Relaxed structures from a DFT study of W(CO)6 adsorbed on bare GaN(10-10)

They can include metastable forms and reference structures, such as a clean host or a free molecule. Learned potentials proposed many of the starting structures, and made any amorphous part.

A slab (C6Ga48N48O6W), relaxed in r2SCAN+rVV10 with the first 48 atoms held:
109
Lattice="10.8451 0 0 -4.9375 9.0948 0 0 0 30" pbc="T T F"
N 8.517 0.959 5
N 0.464 2.475 5
N 3.256 3.991 5
N 6.048 5.507 5
N -2.005 7.022 5
N 0.787 8.538 5
Ga 1.319 0.9 5.248
Ga 4.111 2.416 5.248
Ga 6.903 3.932 5.249
Ga -1.15 5.448 5.248
Ga 1.642 6.963 5.248
Ga 4.434 8.479 5.248
Ga 6.825 0.746 5.797
Ga -1.228 2.262 5.797
Ga 1.564 3.777 5.797
Ga 4.356 5.293 5.797
Ga -3.697 6.809 5.797
Ga -0.904 8.325 5.797
N 3.105 0.939 5.881
N 5.897 2.455 5.882
N -2.155 3.97 5.882
N 0.637 5.486 5.881
N 3.429 7.002 5.881
N -4.624 8.518 5.881
N 7.118 0.207 7.729
N -0.935 1.723 7.729
N 1.857 3.238 7.729
N 4.649 4.754 7.729
N -3.404 6.27 7.729
N -0.612 7.786 7.729
Ga -0.011 0.02 7.779
Ga 2.781 1.536 7.779
Ga 5.574 3.052 7.779
Ga -2.48 4.567 7.779
Ga 0.313 6.083 7.779
Ga 3.105 7.599 7.779
N 1.699 0.199 8.649
Ga 8.215 1.515 8.622
N 4.491 1.715 8.649
Ga 0.163 3.03 8.622
N 7.283 3.232 8.65
Ga 2.955 4.546 8.622
N -0.769 4.747 8.649
Ga 5.747 6.062 8.622
N 2.023 6.262 8.649
Ga -2.306 7.577 8.622
N 4.815 7.778 8.649
Ga 0.486 9.093 8.622
Ga 1.396 0.759 10.515
N 8.518 0.958 10.472
Ga 4.178 2.271 10.493
N 0.458 2.471 10.488
Ga 6.974 3.801 10.485
N 3.256 3.992 10.481
Ga -1.064 5.313 10.493
N 6.047 5.509 10.476
Ga 1.719 6.822 10.515
N -2.005 7.023 10.481
Ga 4.51 8.34 10.506
N 0.794 8.541 10.488
Ga 6.836 0.759 11.377
N 3.097 0.966 11.405
Ga 9.6 2.26 11.377
N 5.902 2.47 11.375
Ga 1.543 3.804 11.358
N 8.675 3.975 11.375
Ga 4.335 5.35 11.354
N 0.619 5.508 11.405
Ga 7.113 6.858 11.354
N 3.41 7.044 11.407
Ga -0.915 8.357 11.358
N 6.196 8.557 11.407
Ga 5.466 3.01 13.185
Ga -2.386 4.635 13.185
N 4.64 4.731 13.204
N -3.379 6.264 13.204
N 7.16 0.21 13.266
Ga 2.804 1.501 13.344
N 9.884 1.69 13.266
N 1.864 3.204 13.255
Ga 0.329 6.045 13.344
N -0.586 7.761 13.255
Ga 3.166 7.559 13.36
Ga 5.897 9.041 13.36
Ga 5.376 0.11 13.938
Ga 0.096 3.131 13.938
Ga 2.87 4.69 13.866
Ga -2.381 7.727 13.866
N 1.698 0.201 14.127
Ga 8.178 1.585 14.105
N 4.514 1.714 14.133
N 7.243 3.306 14.063
N -0.781 4.727 14.133
Ga 5.742 6.07 14.08
N 2.022 6.264 14.127
N 4.857 7.701 14.172
C 7.017 3.723 15.363
O 6.418 4.824 15.567
O -0.038 2.215 16.082
O 1.281 8.82 16.084
C 6.882 0.642 16.372
C -1.168 2.158 16.369
W 7.778 2.325 16.968
C 5.881 2.802 17.689
C 8.416 4.178 17.68
O 4.84 3.091 18.037
O -2.102 5.209 18.022
C 8.327 1.328 18.651
O 8.625 0.791 19.616

A slab (C6Ga48N48O6W), relaxed in r2SCAN+rVV10 with the first 48 atoms held:
109
Lattice="10.8451 0 0 -4.9375 9.0948 0 0 0 30" pbc="T T F"
N 8.517 0.959 5
N 0.464 2.475 5
N 3.256 3.991 5
N 6.048 5.507 5
N -2.005 7.022 5
N 0.787 8.538 5
Ga 1.319 0.9 5.248
Ga 4.111 2.416 5.248
Ga 6.903 3.932 5.249
Ga -1.15 5.448 5.248
Ga 1.642 6.963 5.248
Ga 4.434 8.479 5.248
Ga 6.825 0.746 5.797
Ga -1.228 2.262 5.797
Ga 1.564 3.777 5.797
Ga 4.356 5.293 5.797
Ga -3.697 6.809 5.797
Ga -0.904 8.325 5.797
N 3.105 0.939 5.881
N 5.897 2.455 5.882
N -2.155 3.97 5.882
N 0.637 5.486 5.881
N 3.429 7.002 5.881
N -4.624 8.518 5.881
N 7.118 0.207 7.729
N -0.935 1.723 7.729
N 1.857 3.238 7.729
N 4.649 4.754 7.729
N -3.404 6.27 7.729
N -0.612 7.786 7.729
Ga -0.011 0.02 7.779
Ga 2.781 1.536 7.779
Ga 5.574 3.052 7.779
Ga -2.48 4.567 7.779
Ga 0.313 6.083 7.779
Ga 3.105 7.599 7.779
N 1.699 0.199 8.649
Ga 8.215 1.515 8.622
N 4.491 1.715 8.649
Ga 0.163 3.03 8.622
N 7.283 3.232 8.65
Ga 2.955 4.546 8.622
N -0.769 4.747 8.649
Ga 5.747 6.062 8.622
N 2.023 6.262 8.649
Ga -2.306 7.577 8.622
N 4.815 7.778 8.649
Ga 0.486 9.093 8.622
Ga 1.39 0.769 10.49
N 8.522 0.957 10.481
Ga 4.191 2.275 10.503
N 0.464 2.476 10.474
Ga 6.972 3.789 10.509
N 3.255 3.985 10.481
Ga -1.072 5.304 10.503
N 6.04 5.507 10.485
Ga 1.725 6.828 10.508
N -2.004 7.021 10.476
Ga 4.508 8.335 10.503
N 0.792 8.545 10.485
Ga 6.819 0.784 11.369
N 3.079 0.953 11.404
Ga -1.246 2.302 11.355
N 5.876 2.478 11.406
Ga 1.541 3.815 11.355
N 8.672 3.996 11.383
Ga 4.328 5.32 11.369
N 0.625 5.515 11.383
Ga -3.704 6.83 11.354
N 3.421 7.033 11.406
Ga -0.918 8.343 11.353
N -4.622 8.547 11.404
N -0.928 1.715 13.226
N 1.859 3.228 13.226
N 7.45 6.224 13.222
N -0.578 7.753 13.222
N 7.146 0.195 13.267
Ga 2.831 1.572 13.252
Ga 5.589 3.023 13.343
Ga 8.379 4.504 13.309
N 4.644 4.725 13.266
Ga 0.358 6.038 13.309
Ga 3.12 7.57 13.343
Ga 5.839 9.093 13.252
Ga 5.357 0.129 13.876
Ga 5.674 6.189 13.876
Ga 8.148 1.656 13.979
Ga 0.094 3.156 13.956
Ga 2.873 4.68 13.977
Ga -2.274 7.518 13.997
N 1.71 0.18 14.091
N 4.476 1.697 14.134
N 7.268 3.241 14.127
N -0.773 4.753 14.107
N 2.023 6.281 14.127
N 4.838 7.782 14.134
C 1.766 0.076 15.474
O -2.577 8.076 15.835
O 8.869 1.376 16.038
O 2.716 3.92 16.038
C 9.999 1.503 16.326
C 1.994 3.042 16.326
W 1.015 1.457 17.039
C 2.829 1.028 17.949
C -4.556 8.796 17.942
O 3.817 0.753 18.441
O 5.977 7.816 18.427
C 0.398 2.601 18.603
O 0.051 3.247 19.482

A slab (C6Ga48N48O6W), relaxed in r2SCAN+rVV10 with the first 48 atoms held:
109
Lattice="10.8451 0 0 -4.9375 9.0948 0 0 0 30" pbc="T T F"
N 8.517 0.959 5
N 0.464 2.475 5
N 3.256 3.991 5
N 6.048 5.507 5
N -2.005 7.022 5
N 0.787 8.538 5
Ga 1.319 0.9 5.248
Ga 4.111 2.416 5.248
Ga 6.903 3.932 5.249
Ga -1.15 5.448 5.248
Ga 1.642 6.963 5.248
Ga 4.434 8.479 5.248
Ga 6.825 0.746 5.797
Ga -1.228 2.262 5.797
Ga 1.564 3.777 5.797
Ga 4.356 5.293 5.797
Ga -3.697 6.809 5.797
Ga -0.904 8.325 5.797
N 3.105 0.939 5.881
N 5.897 2.455 5.882
N -2.155 3.97 5.882
N 0.637 5.486 5.881
N 3.429 7.002 5.881
N -4.624 8.518 5.881
N 7.118 0.207 7.729
N -0.935 1.723 7.729
N 1.857 3.238 7.729
N 4.649 4.754 7.729
N -3.404 6.27 7.729
N -0.612 7.786 7.729
Ga -0.011 0.02 7.779
Ga 2.781 1.536 7.779
Ga 5.574 3.052 7.779
Ga -2.48 4.567 7.779
Ga 0.313 6.083 7.779
Ga 3.105 7.599 7.779
N 1.699 0.199 8.649
Ga 8.215 1.515 8.622
N 4.491 1.715 8.649
Ga 0.163 3.03 8.622
N 7.283 3.232 8.65
Ga 2.955 4.546 8.622
N -0.769 4.747 8.649
Ga 5.747 6.062 8.622
N 2.023 6.262 8.649
Ga -2.306 7.577 8.622
N 4.815 7.778 8.649
Ga 0.486 9.093 8.622
Ga 1.4 0.779 10.474
N 8.511 0.956 10.478
Ga 4.195 2.278 10.496
N 0.456 2.477 10.472
Ga 6.981 3.787 10.512
N 3.254 3.993 10.468
Ga -1.069 5.31 10.511
N 6.054 5.505 10.475
Ga 1.714 6.833 10.518
N -1.997 7.024 10.476
Ga 4.491 8.34 10.478
N 0.77 8.539 10.508
Ga 1.525 3.839 11.338
Ga 4.356 5.306 11.349
Ga 6.805 0.788 11.38
N 3.088 0.944 11.381
Ga 9.579 2.319 11.365
N 5.876 2.485 11.403
N -2.175 4.015 11.399
N 0.614 5.545 11.421
Ga -3.669 6.79 11.377
N 3.443 7.03 11.429
Ga -0.939 8.318 11.419
N 6.227 8.502 11.351
Ga -0.028 0.05 13.083
N 7.096 0.166 13.246
Ga 2.864 1.614 13.198
N 9.919 1.696 13.177
N 1.89 3.257 13.161
N 4.669 4.724 13.231
N -3.381 6.253 13.234
Ga 3.05 7.573 13.299
Ga 5.648 2.992 13.356
Ga -2.425 4.476 13.366
Ga 0.291 6.031 13.395
N -0.711 7.746 13.376
Ga 5.316 0.113 13.913
Ga 2.879 4.691 13.856
Ga 0.167 3.068 14.041
Ga 5.746 6.056 13.982
N 1.66 0.316 14.066
Ga 8.217 1.513 14.096
N 4.48 1.713 14.122
N 7.341 3.138 14.126
N -0.735 4.674 14.16
N 2.031 6.267 14.153
N 4.866 7.798 14.207
Ga -2.457 7.596 14.274
C 1.228 0.747 15.329
O 0.879 1.96 15.499
C 4.925 8.494 15.455
O 9.034 0.352 15.596
O 6.237 5.418 15.826
C 6.683 6.47 16.218
W -4.007 8.282 16.788
C -2.073 8.525 17.328
O -0.958 8.685 17.554
C -0.109 0.681 17.833
O -0.753 1.407 18.419
C 6.535 7.36 18.576
O 6.392 6.88 19.605

A slab (C6Ga48N48O6W), relaxed in r2SCAN+rVV10 with the first 48 atoms held:
109
Lattice="10.8451 0 0 -4.9375 9.0948 0 0 0 30" pbc="T T F"
N 8.517 0.959 5
N 0.464 2.475 5
N 3.256 3.991 5
N 6.048 5.507 5
N -2.005 7.022 5
N 0.787 8.538 5
Ga 1.319 0.9 5.248
Ga 4.111 2.416 5.248
Ga 6.903 3.932 5.249
Ga -1.15 5.448 5.248
Ga 1.642 6.963 5.248
Ga 4.434 8.479 5.248
Ga 6.825 0.746 5.797
Ga -1.228 2.262 5.797
Ga 1.564 3.777 5.797
Ga 4.356 5.293 5.797
Ga -3.697 6.809 5.797
Ga -0.904 8.325 5.797
N 3.105 0.939 5.881
N 5.897 2.455 5.882
N -2.155 3.97 5.882
N 0.637 5.486 5.881
N 3.429 7.002 5.881
N -4.624 8.518 5.881
N 7.118 0.207 7.729
N -0.935 1.723 7.729
N 1.857 3.238 7.729
N 4.649 4.754 7.729
N -3.404 6.27 7.729
N -0.612 7.786 7.729
Ga -0.011 0.02 7.779
Ga 2.781 1.536 7.779
Ga 5.574 3.052 7.779
Ga -2.48 4.567 7.779
Ga 0.313 6.083 7.779
Ga 3.105 7.599 7.779
N 1.699 0.199 8.649
Ga 8.215 1.515 8.622
N 4.491 1.715 8.649
Ga 0.163 3.03 8.622
N 7.283 3.232 8.65
Ga 2.955 4.546 8.622
N -0.769 4.747 8.649
Ga 5.747 6.062 8.622
N 2.023 6.262 8.649
Ga -2.306 7.577 8.622
N 4.815 7.778 8.649
Ga 0.486 9.093 8.622
Ga 1.392 0.766 10.488
N 8.518 0.967 10.49
Ga 4.195 2.288 10.494
N 0.464 2.474 10.476
Ga 6.983 3.783 10.514
N 3.249 3.994 10.49
Ga -1.072 5.304 10.509
N 6.046 5.498 10.481
Ga 1.724 6.815 10.513
N -2.005 7.022 10.48
Ga 4.496 8.34 10.494
N 0.796 8.535 10.48
Ga 7.13 6.827 11.342
Ga -0.909 8.35 11.342
Ga 6.806 0.776 11.365
N 3.096 0.959 11.369
Ga -1.234 2.311 11.375
N 5.879 2.478 11.406
Ga 1.526 3.809 11.375
N -2.171 4.003 11.403
Ga 4.341 5.325 11.365
N 0.618 5.517 11.403
N 3.419 7.03 11.406
N 6.209 8.537 11.369
Ga 2.847 1.572 13.219
N -0.905 1.711 13.24
N 1.851 3.207 13.24
N 7.446 6.239 13.239
N -0.588 7.765 13.239
Ga 5.831 9.079 13.219
N 7.122 0.174 13.268
Ga 5.589 3.014 13.343
Ga -2.43 4.515 13.345
N 4.674 4.732 13.268
Ga 0.33 6.013 13.345
Ga 3.127 7.566 13.343
O 1.733 0.136 13.831
Ga 8.154 1.647 13.878
Ga 2.877 4.669 13.878
Ga -2.334 7.629 13.86
Ga 5.353 0.126 13.955
Ga 5.678 6.191 13.953
N 4.464 1.71 14.132
N 7.287 3.217 14.124
N 2.033 6.252 14.124
N 4.834 7.799 14.132
Ga 0.125 3.1 14.162
N -0.76 4.729 14.16
N 0.658 2.119 15.802
O 6.51 6.171 16.18
O -0.011 8.511 16.17
C 1.154 1.21 16.344
C -3.796 7.128 16.567
C -1.107 8.583 16.559
W -2.893 8.678 17.481
C 2.872 1.076 18.652
C -2.134 7.288 18.733
C -4.58 8.804 18.676
O 3.336 1.873 19.32
O 5.356 8.853 19.36
O -1.71 6.511 19.459

A slab (C6Ga48N48O6W), relaxed in r2SCAN+rVV10 with the first 48 atoms held:
109
Lattice="10.8451 0 0 -4.9375 9.0948 0 0 0 30" pbc="T T F"
N 8.517 0.959 5
N 0.464 2.475 5
N 3.256 3.991 5
N 6.048 5.507 5
N -2.005 7.022 5
N 0.787 8.538 5
Ga 1.319 0.9 5.248
Ga 4.111 2.416 5.248
Ga 6.903 3.932 5.249
Ga -1.15 5.448 5.248
Ga 1.642 6.963 5.248
Ga 4.434 8.479 5.248
Ga 6.825 0.746 5.797
Ga -1.228 2.262 5.797
Ga 1.564 3.777 5.797
Ga 4.356 5.293 5.797
Ga -3.697 6.809 5.797
Ga -0.904 8.325 5.797
N 3.105 0.939 5.881
N 5.897 2.455 5.882
N -2.155 3.97 5.882
N 0.637 5.486 5.881
N 3.429 7.002 5.881
N -4.624 8.518 5.881
N 7.118 0.207 7.729
N -0.935 1.723 7.729
N 1.857 3.238 7.729
N 4.649 4.754 7.729
N -3.404 6.27 7.729
N -0.612 7.786 7.729
Ga -0.011 0.02 7.779
Ga 2.781 1.536 7.779
Ga 5.574 3.052 7.779
Ga -2.48 4.567 7.779
Ga 0.313 6.083 7.779
Ga 3.105 7.599 7.779
N 1.699 0.199 8.649
Ga 8.215 1.515 8.622
N 4.491 1.715 8.649
Ga 0.163 3.03 8.622
N 7.283 3.232 8.65
Ga 2.955 4.546 8.622
N -0.769 4.747 8.649
Ga 5.747 6.062 8.622
N 2.023 6.262 8.649
Ga -2.306 7.577 8.622
N 4.815 7.778 8.649
Ga 0.486 9.093 8.622
Ga 1.392 0.762 10.515
N 8.518 0.959 10.47
Ga 4.183 2.275 10.498
N 0.451 2.471 10.491
Ga 6.969 3.797 10.478
N 3.253 3.992 10.487
Ga -1.072 5.318 10.479
N 6.049 5.51 10.48
Ga 1.727 6.83 10.502
N -2.006 7.028 10.483
Ga 4.506 8.341 10.508
N 0.793 8.543 10.487
Ga 6.841 0.76 11.389
N 3.094 0.973 11.403
Ga 9.602 2.246 11.405
N 5.907 2.475 11.38
Ga 1.538 3.79 11.37
N 8.682 3.972 11.359
Ga 4.338 5.345 11.366
N 0.617 5.505 11.382
Ga 7.11 6.868 11.355
N 3.409 7.037 11.408
Ga -0.915 8.369 11.359
N 6.192 8.561 11.41
Ga -2.454 4.607 13.129
N 7.158 0.206 13.247
Ga 5.493 3.002 13.207
N 4.654 4.725 13.22
Ga 0.375 6.087 13.245
N -3.361 6.268 13.209
Ga 2.81 1.516 13.342
N 9.857 1.708 13.287
N 1.838 3.22 13.265
N -0.591 7.752 13.261
Ga 3.161 7.563 13.361
Ga 5.877 9.056 13.366
O -0.753 4.702 13.912
Ga 2.883 4.678 13.876
Ga -2.388 7.749 13.863
Ga 5.393 0.092 13.985
N 1.689 0.218 14.114
N 4.519 1.706 14.118
Ga 0.137 3.033 14.094
N 7.281 3.321 14.092
Ga 5.755 6.068 14.106
N 2.01 6.246 14.119
Ga 8.16 1.543 14.205
N 4.857 7.692 14.162
C 7.055 3.757 15.41
O 6.481 4.881 15.582
O 1.221 8.82 15.948
N -0.083 2.765 15.996
C 6.849 0.652 16.237
C -1.175 2.546 16.382
W 7.662 2.267 16.971
C 5.707 2.525 17.47
O 4.607 2.727 17.701
C 8.35 0.992 18.401
C 7.891 3.745 18.43
O 8.729 0.272 19.206
O 7.941 4.495 19.282
